When a Ga atom (with a share of the trapped electrons; neighbours O at 1.84, 1.97 and 2.02 Å; nearest metal Zn at 2.58 Å; 1.48 Å from the defect) at an O vacancy holding one H (charge -1; as H on metal; the missing O was bonded to 1 In and 2 Ga; nearest metals Ga at 1.5 Å, Zn at 1.6 Å, Zn at 2.3 Å, Ga at 2.5 Å and Ga at 3.0 Å) in InGaZnO4 (amorphous) is calculated with r²SCAN ΔSCF (remark: not checked against measurements; a learned potential made the glass; metals trap two of the electrons, and in HSE06 such forms are almost never as stable as charge +1; without the cell's charged background, about 0.2 eV higher per unit of positive charge), the core-level Ga 2p binding-energy shift (relative to its element's mean in the defect-free film) is -0.51 eV.